Relaxed structures from a DFT study of the aqueous cleavage of the Si-N bond of Si(OH)2-NH in the ring Si(OH)2NH(SiH2NH) (a cluster model of silicon nitride) by water (helped by H3PO4); 3 further explicit waters

They can include metastable forms and fragments. Learned potentials proposed many of the starting structures.

An intermediate (17 H, 2 N, 10 O, 1 P and 2 Si atoms, singlet), relaxed in B3LYP-D4 in a continuum of water:
32
pbc="F F F"
O 1.63 -1.528 0.783
Si 1.158 -0.187 -0.04
O 1.886 1.255 0.355
N 2.872 -0.513 -1.303
Si 1.746 -0.757 -2.655
N 0.438 -0.326 -1.63
O -0.526 -0.409 4.409
O -2.799 0.389 0.477
P -1.516 1.003 1.154
O -1.225 2.402 0.488
O -0.34 0.053 0.835
O -1.762 1.19 2.607
O -0.603 2.351 -2.046
O -2.576 -0.444 -2.003
O 0.195 -2.528 2.846
H 1.046 -1.849 1.518
H -0.958 0.211 3.767
H 3.43 -1.319 -1.01
H 2.013 0.173 -3.773
H 1.77 -2.156 -3.133
H -0.082 -1.777 3.432
H -0.634 -2.939 2.558
H 0.264 0.06 4.719
H 1.379 1.843 0.934
H -1.017 2.414 -0.506
H -0.557 -0.52 -1.765
H 0.063 3.024 -2.257
H 3.5 0.292 -1.362
H -3.134 -1.214 -2.197
H -2.83 0.228 -2.657
H -0.119 1.492 -2.063
H -2.711 0.086 -0.481

An intermediate (17 H, 2 N, 10 O, 1 P and 2 Si atoms, singlet), relaxed in B3LYP-D4 in a continuum of water:
32
pbc="F F F"
O -1.884 0.299 -1.393
Si -0.465 0.405 -0.447
O 0.847 0.739 0.798
N -1.632 0.15 1.229
Si -2.237 1.811 1.201
N -1.074 2.285 -0.07
O -2.841 -2.534 0.963
O 1.368 -1.597 1.498
P 0.66 -2.347 0.376
O 1.738 -2.928 -0.651
O -0.14 -1.289 -0.474
O -0.237 -3.477 0.788
O 0.628 0.886 -1.677
O 2.777 -0.803 -1.892
O 2.945 2.146 0.102
H -2.162 -0.61 -1.573
H 1.653 1.265 0.494
H -2.291 -0.634 1.083
H -1.965 2.517 2.462
H -3.622 1.907 0.727
H -1.48 2.71 -0.909
H -1.933 -2.92 0.882
H -3.263 -2.718 0.111
H 1.179 -0.161 1.208
H 2.217 -2.185 -1.127
H -0.315 2.902 0.239
H 0.207 0.951 -2.546
H -1.091 -0.088 2.067
H 3.491 -0.396 -1.378
H 2.023 -0.16 -1.836
H 3.738 1.858 0.582
H 3.16 2.015 -0.835

An intermediate (17 H, 2 N, 10 O, 1 P and 2 Si atoms, singlet), relaxed in B3LYP-D4 in a continuum of water:
32
pbc="F F F"
O -1.459 -0.285 0.84
Si 0.158 -0.229 1.155
O 0.885 1.257 0.909
N 0.911 -1.414 2.172
Si 0.584 -0.909 3.771
N -0.324 0.471 3.103
O -0.563 2.081 -2.21
O 1.888 0.785 -1.698
P 1.742 -0.677 -1.435
O 3.156 -1.202 -0.926
O 0.674 -0.984 -0.362
O 1.415 -1.563 -2.673
O -1.011 -2.009 -3.242
O -2.15 -0.048 -1.814
O -0.852 3.331 0.296
H -1.72 -0.301 -0.112
H 1.344 1.349 0.048
H 1.431 -2.214 1.824
H 1.741 -0.459 4.575
H -0.281 -1.794 4.582
H 0.039 1.407 3.305
H -1.613 0.772 -2.011
H -0.704 2.6 -1.385
H 0.322 1.67 -2.09
H 3.198 -2.155 -0.734
H -1.331 0.491 3.282
H 0.417 -1.749 -2.895
H -1.519 -1.319 -2.732
H -1.297 -2.863 -2.882
H -3.073 0.188 -1.987
H -1.732 3.15 0.658
H -0.276 2.623 0.666

An intermediate (17 H, 2 N, 10 O, 1 P and 2 Si atoms, singlet), relaxed in B3LYP-D4 in a continuum of water:
32
pbc="F F F"
O -1.231 0.29 -1.217
Si 0.186 0.393 -0.226
O 1.435 0.706 0.954
N -1.074 0.599 1.374
Si -1.46 2.286 1.001
N -0.216 2.386 -0.269
O -1.675 2.195 -3.096
O 1.527 -1.587 2.114
P 0.774 -2.404 0.984
O 1.858 -3.218 0.18
O 0.192 -1.356 0.009
O -0.236 -3.329 1.562
O 1.327 0.451 -1.512
O 3.11 -1.603 -1.439
O -2.675 -1.887 1.448
H -1.593 -0.604 -1.293
H 2.28 0.955 0.551
H -1.828 -0.108 1.346
H -1.151 3.177 2.13
H -2.811 2.447 0.45
H -0.544 2.696 -1.193
H -1.552 1.407 -2.513
H -1.011 2.093 -3.794
H 1.648 -0.626 1.812
H 2.411 -2.63 -0.44
H 0.605 2.949 -0.03
H 0.918 0.429 -2.389
H -0.587 0.468 2.266
H 3.942 -1.257 -1.08
H 2.498 -0.82 -1.487
H -3.189 -2.043 2.254
H -1.877 -2.454 1.543

An intermediate (17 H, 2 N, 10 O, 1 P and 2 Si atoms, singlet), relaxed in B3LYP-D4 in a continuum of water:
32
pbc="F F F"
O -1.334 0.4 -1.719
Si -0.898 0.137 -0.159
O 0.232 0.974 0.687
N -2.219 -0.608 0.924
Si -3.112 0.884 1.407
N -2.162 1.833 0.267
O 1.483 3.032 -0.755
O 2.15 -0.854 0.649
P 1.272 -1.987 0.151
O 1.891 -2.667 -1.143
O -0.079 -1.33 -0.388
O 0.955 -3.073 1.136
O 2.214 -0.903 -3.075
O -0.993 -2.206 2.813
O 3.198 0.846 -1.267
H -0.981 -0.248 -2.349
H 0.972 2.457 -0.146
H -2.781 -1.292 0.396
H -2.802 1.216 2.802
H -4.536 0.779 1.061
H -2.654 2.156 -0.573
H 2.669 1.666 -1.146
H 1.87 3.718 -0.19
H 1.064 0.434 0.814
H 2.02 -2.026 -1.913
H -1.638 2.63 0.642
H 1.34 -0.61 -3.377
H -1.779 -1.18 1.708
H -0.245 -2.57 2.269
H -0.568 -1.704 3.525
H 2.559 -0.158 -2.512
H 2.895 0.253 -0.539

An intermediate (17 H, 2 N, 10 O, 1 P and 2 Si atoms, singlet), relaxed in B3LYP-D4 in a continuum of water:
32
pbc="F F F"
O 0.097 2.099 -0.502
Si 0.462 0.857 0.591
O 1.258 -0.119 -0.456
N -1.288 0.331 0.937
Si -1.026 -0.746 2.358
N 0.683 -0.82 1.988
O 2.474 -0.209 4.219
O -0.957 -0.899 -3.177
P -1.329 -1.982 -2.046
O 0.094 -2.396 -1.421
O -2.163 -1.285 -0.994
O -1.883 -3.208 -2.69
O 1.136 1.709 1.829
O 1.622 0.313 -3.047
O -1.567 1.587 -2.636
H -0.249 2.929 -0.14
H 3.009 -0.95 4.544
H -1.646 -0.26 0.105
H -1.292 -0.014 3.605
H -1.762 -2.008 2.203
H -0.986 1.801 -1.865
H -2.473 1.691 -2.307
H 3.124 0.457 3.947
H 1.424 0.213 -1.385
H 0.569 -1.639 -0.995
H 0.999 -1.664 1.501
H 1.249 2.661 1.681
H -1.949 1.113 1.027
H 1.479 1.207 -3.394
H 0.806 -0.179 -3.278
H 1.348 -0.63 2.759
H -1.261 0.04 -2.961

A reactant or product on its own (6 H, 2 N, 2 O and 2 Si atoms, singlet), relaxed in B3LYP-D4 in a continuum of water:
12
pbc="F F F"
O 0.278 -1.233 2.157
Si -0.332 -0.698 0.833
O -1.979 -0.61 0.737
N 0.272 -1.123 -0.736
Si 0.818 0.407 -1.264
N 0.255 1.052 0.36
H -0.483 1.766 0.326
H -2.465 -0.638 1.576
H 0.299 -2.029 -1.195
H 0.069 1.073 -2.348
H 2.273 0.607 -1.413
H 0.994 1.426 0.969
